formula  space group  case  functional  atomic volume [Å³/atom]
CH3Cl  Cmc21  at 1.5 GPa  optB88-vdW  10.3